[DFT-r2SCAN] NiPd (space group No. 63): imaginary part of the interband dielectric function at 3 eV = 12, imaginary part of the interband dielectric function at 5 eV = 5.0
[DFT-r2SCAN] ScZrAu2 (space group No. 123): imaginary part of the interband dielectric function at 0.5 eV = 94, imaginary part of the interband dielectric function at 0.75 eV = 55, imaginary part of the interband dielectric function at 1 eV = 22, imaginary part of the interband dielectric function at 1.25 eV = 14, imaginary part of the interband dielectric function at 1.5 eV = 11, imaginary part of the interband dielectric function at 2 eV = 7.5
[DFT-r2SCAN] VPd4Al (space group No. 123): imaginary part of the interband dielectric function at 3 eV = 13, imaginary part of the interband dielectric function at 5 eV = 5.6
[DFT-r2SCAN] YGaAl (space group No. 62): imaginary part of the interband dielectric function at 0.5 eV = 42, imaginary part of the interband dielectric function at 0.75 eV = 37, imaginary part of the interband dielectric function at 1 eV = 32, imaginary part of the interband dielectric function at 1.25 eV = 25, imaginary part of the interband dielectric function at 1.5 eV = 24, imaginary part of the interband dielectric function at 2 eV = 23
[DFT-r2SCAN] V6Mo5Rh (space group No. 71): imaginary part of the interband dielectric function at 3 eV = 25, imaginary part of the interband dielectric function at 5 eV = 13
[r2SCAN+U] FePtO4 (space group No. 109): imaginary part of the interband dielectric function at 3 eV = 5.6, imaginary part of the interband dielectric function at 5 eV = 6.3
[r2SCAN+rVV10] La5Bi4Se (space group Immm): imaginary part of the interband dielectric function at 0.5 eV = 3.3, imaginary part of the interband dielectric function at 0.75 eV = 1.3, imaginary part of the interband dielectric function at 1 eV = 1.6, imaginary part of the interband dielectric function at 1.25 eV = 4.8, imaginary part of the interband dielectric function at 1.5 eV = 8.3, imaginary part of the interband dielectric function at 2 eV = 9.3
[DFT-r2SCAN] CuZnSe2 (space group P3m1): imaginary part of the interband dielectric function at 0.5 eV = 15, imaginary part of the interband dielectric function at 0.75 eV = 18, imaginary part of the interband dielectric function at 1 eV = 18, imaginary part of the interband dielectric function at 1.25 eV = 7.1, imaginary part of the interband dielectric function at 1.5 eV = 2.0, imaginary part of the interband dielectric function at 2 eV = 0.93
[DFT-r2SCAN] ZnNb6Te8 (space group No. 147): imaginary part of the interband dielectric function at 0.5 eV = 6.9, imaginary part of the interband dielectric function at 0.75 eV = 5.2, imaginary part of the interband dielectric function at 1 eV = 8.9, imaginary part of the interband dielectric function at 1.25 eV = 17, imaginary part of the interband dielectric function at 1.5 eV = 14, imaginary part of the interband dielectric function at 2 eV = 19
[DFT-r2SCAN] V3WIr4 (space group No. 65): imaginary part of the interband dielectric function at 0.5 eV = 78, imaginary part of the interband dielectric function at 0.75 eV = 53, imaginary part of the interband dielectric function at 1 eV = 39, imaginary part of the interband dielectric function at 1.25 eV = 30, imaginary part of the interband dielectric function at 1.5 eV = 27, imaginary part of the interband dielectric function at 2 eV = 36
[r2SCAN+rVV10] Y2PCl2 (space group P-3m1): imaginary part of the interband dielectric function at 3 eV = 2.8, imaginary part of the interband dielectric function at 5 eV = 3.2
[DFT-r2SCAN] La2Rh3AgAs4 (space group No. 115): imaginary part of the interband dielectric function at 0.5 eV = 50, imaginary part of the interband dielectric function at 0.75 eV = 31, imaginary part of the interband dielectric function at 1 eV = 27, imaginary part of the interband dielectric function at 1.25 eV = 24, imaginary part of the interband dielectric function at 1.5 eV = 18, imaginary part of the interband dielectric function at 2 eV = 9.6
[DFT-r2SCAN] Mg7Pt2Au2 (space group No. 44): imaginary part of the interband dielectric function at 0.5 eV = 111, imaginary part of the interband dielectric function at 0.75 eV = 73, imaginary part of the interband dielectric function at 1 eV = 45, imaginary part of the interband dielectric function at 1.25 eV = 30, imaginary part of the interband dielectric function at 1.5 eV = 19, imaginary part of the interband dielectric function at 2 eV = 12
[DFT-r2SCAN] Fe2CuGa (space group No. 123): imaginary part of the interband dielectric function at 3 eV = 9.5, imaginary part of the interband dielectric function at 5 eV = 11
[DFT-r2SCAN] LaPd4CuSn2 (space group No. 166): imaginary part of the interband dielectric function at 0.5 eV = 50, imaginary part of the interband dielectric function at 0.75 eV = 43, imaginary part of the interband dielectric function at 1 eV = 37, imaginary part of the interband dielectric function at 1.25 eV = 24, imaginary part of the interband dielectric function at 1.5 eV = 12, imaginary part of the interband dielectric function at 2 eV = 9.9
[DFT-r2SCAN] Nb2W4Si5 (space group No. 72): imaginary part of the interband dielectric function at 3 eV = 17, imaginary part of the interband dielectric function at 5 eV = 12
[DFT-r2SCAN] Mg2ZrIn4Sn (space group No. 139): imaginary part of the interband dielectric function at 0.5 eV = 74, imaginary part of the interband dielectric function at 0.75 eV = 70, imaginary part of the interband dielectric function at 1 eV = 67, imaginary part of the interband dielectric function at 1.25 eV = 51, imaginary part of the interband dielectric function at 1.5 eV = 38, imaginary part of the interband dielectric function at 2 eV = 36
[DFT-r2SCAN] CaPd3As (space group Imma): imaginary part of the interband dielectric function at 0.5 eV = 33, imaginary part of the interband dielectric function at 0.75 eV = 21, imaginary part of the interband dielectric function at 1 eV = 26, imaginary part of the interband dielectric function at 1.25 eV = 25, imaginary part of the interband dielectric function at 1.5 eV = 27, imaginary part of the interband dielectric function at 2 eV = 17
[DFT-r2SCAN] Y3Au4Si4 (space group No. 71): imaginary part of the interband dielectric function at 3 eV = 17, imaginary part of the interband dielectric function at 5 eV = 7.7
[DFT-r2SCAN] CaY (space group P-3m1): imaginary part of the interband dielectric function at 0.5 eV = 35, imaginary part of the interband dielectric function at 0.75 eV = 27, imaginary part of the interband dielectric function at 1 eV = 26, imaginary part of the interband dielectric function at 1.25 eV = 26, imaginary part of the interband dielectric function at 1.5 eV = 22, imaginary part of the interband dielectric function at 2 eV = 15
[DFT-r2SCAN] LiZr5P6 (space group No. 12): imaginary part of the interband dielectric function at 0.5 eV = 29, imaginary part of the interband dielectric function at 0.75 eV = 22, imaginary part of the interband dielectric function at 1 eV = 15, imaginary part of the interband dielectric function at 1.25 eV = 11, imaginary part of the interband dielectric function at 1.5 eV = 9.4, imaginary part of the interband dielectric function at 2 eV = 11
[DFT-r2SCAN] Sc2Zn2Al (space group No. 71): imaginary part of the interband dielectric function at 3 eV = 7.4, imaginary part of the interband dielectric function at 5 eV = 9.7
[DFT-r2SCAN] IrPdZnAl (space group P4mm): imaginary part of the interband dielectric function at 3 eV = 9.7, imaginary part of the interband dielectric function at 5 eV = 6.6
[r2SCAN+U] Cu3NiO6 (space group No. 65): imaginary part of the interband dielectric function at 0.5 eV = 10, imaginary part of the interband dielectric function at 0.75 eV = 8.7, imaginary part of the interband dielectric function at 1 eV = 13, imaginary part of the interband dielectric function at 1.25 eV = 18, imaginary part of the interband dielectric function at 1.5 eV = 17, imaginary part of the interband dielectric function at 2 eV = 13
[DFT-r2SCAN] ZrNi2Pd (space group No. 123): imaginary part of the interband dielectric function at 3 eV = 28, imaginary part of the interband dielectric function at 5 eV = 9.7
[r2SCAN+rVV10] La6Sb3Se2S (space group No. 12): imaginary part of the interband dielectric function at 0.5 eV = 20, imaginary part of the interband dielectric function at 0.75 eV = 5.6, imaginary part of the interband dielectric function at 1 eV = 2.5, imaginary part of the interband dielectric function at 1.25 eV = 1.4, imaginary part of the interband dielectric function at 1.5 eV = 1.7, imaginary part of the interband dielectric function at 2 eV = 5.2
[DFT-r2SCAN] PdS2 (space group No. 58): imaginary part of the interband dielectric function at 3 eV = 9.7, imaginary part of the interband dielectric function at 5 eV = 4.2
[r2SCAN+rVV10] Sn3SbTe4 (space group No. 139): imaginary part of the interband dielectric function at 0.5 eV = 40, imaginary part of the interband dielectric function at 0.75 eV = 93, imaginary part of the interband dielectric function at 1 eV = 64, imaginary part of the interband dielectric function at 1.25 eV = 62, imaginary part of the interband dielectric function at 1.5 eV = 56, imaginary part of the interband dielectric function at 2 eV = 30
[DFT-r2SCAN] BaAu2GaGe (space group P4/nmm): imaginary part of the interband dielectric function at 3 eV = 9.0, imaginary part of the interband dielectric function at 5 eV = 5.9
[DFT-r2SCAN] YbIn (space group No. 221): imaginary part of the interband dielectric function at 3 eV = 11, imaginary part of the interband dielectric function at 5 eV = 3.0
[DFT-r2SCAN] SrCa2YRh (space group No. 123): imaginary part of the interband dielectric function at 0.5 eV = 36, imaginary part of the interband dielectric function at 0.75 eV = 42, imaginary part of the interband dielectric function at 1 eV = 27, imaginary part of the interband dielectric function at 1.25 eV = 23, imaginary part of the interband dielectric function at 1.5 eV = 15, imaginary part of the interband dielectric function at 2 eV = 11
[DFT-r2SCAN] MgAg6Al6 (space group No. 191): imaginary part of the interband dielectric function at 0.5 eV = 72, imaginary part of the interband dielectric function at 0.75 eV = 99, imaginary part of the interband dielectric function at 1 eV = 67, imaginary part of the interband dielectric function at 1.25 eV = 44, imaginary part of the interband dielectric function at 1.5 eV = 39, imaginary part of the interband dielectric function at 2 eV = 24